First-principles data

WInO4 [Cmmm, No. 65], (001) biaxial strain, ε∥ = +3%, ε⊥ = 0; MS-PBEl; density of states within about 0.2 eV of the Fermi level 0.203 states/eV per atom; energy relative to the unstrained cell 25.51 meV/atom; mean in-plane stress, positive in tension 10.77 GPa
LiNi4Sb [F-43m, No. 216]; r²SCAN; volume 12.6 Å³/atom
RbAg2RhF6 [R-3, No. 148], (11-20) plane strained biaxially by -0.8%; PBEsol; theoretical band gap 1.38 eV
Zn3InAlSe3S3 [P1, No. 1]; r²SCAN; mean distance from S to its 3 nearest neighbours 2.369 Å
Hg6SSeTe4 [P3m1, No. 156]; BEEF-vdW (remark: doubtful: it includes the strain energy of another functional's geometry); energy of formation 0.00 eV/atom
CsKCd2SPo2 [Cm, No. 8]; r²SCAN (remark: without LO-TO splitting); top optical phonon 310 cm-1
Mo3S5Te [P3m1, No. 156]; vdW-DF3-opt1; energy of formation -0.67 eV/atom
AlSiS3 [P-31m, No. 162], cell parameters taken from InSiS3; PET-OMat-S+D3(BJ) (machine-learned potential) (remark: without LO-TO splitting); top optical phonon 604 cm-1
Fr6H2BrCl3 [Cm, No. 8]; r²SCAN; mean electron mass 0.44 m_e
GaAl4N2P3 [I-4m2, No. 119], (001) plane strained biaxially by -1.2%; HSE06; theoretical band gap 0.47 eV
CoAlGe [P4/nmm, No. 129], (110) plane strained biaxially by +1%; r²SCAN+rVV10; volume 14.1 Å³/atom
Cd3HgTl4Cl4 [I-42m, No. 121], (001) plane strained biaxially by +2.4%; r²SCAN (remark: without LO-TO splitting); top optical phonon 111 cm-1
alpha-Li2O, +1% [001] uniaxial strain; HSE06+BSE; binding energy of the lowest direct exciton 0.959 eV; energy of the lowest bright exciton 6.040 eV; refractive index at 589 nm with excitons 1.831; vs expt.: unstrained Li2O (Fm-3m): refractive index = 1.64 (at 590 nm)
SnGe3C2 [P3m1], at 5 GPa; PET-MAD-S 1.6 (machine-learned potential) (remark: without LO-TO splitting); top optical phonon 707 cm-1
InGa [P4/mmm, No. 123]; AM05 (remark: doubtful); mean Fermi velocity 14.84 10⁵ m/s
GeSbTe3 [R-3, No. 148]; r²SCAN+D3(BJ); volume 32.5 Å³/atom
Sc2TiZn [P4/mmm, No. 123]; mBEEF; density of states within about 0.2 eV of the Fermi level 0.899 states/eV per atom; mean Fermi velocity 2.330 10⁵ m/s
Sr2FeO2F2 [I4/mmm, No. 139]; PBEsol; net moment 0.45 μB/atom
Al2NP [R3m, No. 160]; r²SCAN; density 2.729 g/cm³; mean distance to the nearest neighbour 2.045 Å; lattice constant a 3.466 Å; lattice constant c 34.72 Å; mean distance from the Al site to its first shell of neighbours 2.125 Å
BeO [Fm-3m]; AFQMC; cohesive energy 5.667 eV/atom; vs expt.: BeO (P63mc): cohesive energy = 6.12 eV per atom (heats of formation)
LaScO2S [P4mm]; HSE06; theoretical smallest direct gap 4.806 eV
Ca3NAs [P63/mmc]; LDA; theoretical smallest direct gap 0.584 eV
Mn2B [I4/mcm, No. 140]; r²SCAN+rVV10; theoretical band gap 0.00 eV; vs expt.: Mn2B (phase not stated): band gap = 0 eV (a metal, no gap)
NbTaCo [Imma, No. 74], cell parameters taken from NbTaV; r²SCAN; density of states within about 0.2 eV of the Fermi level 0.800 states/eV per atom; spin polarisation near the Fermi level 11.20 %; largest spin moment on one atom 1.525 μB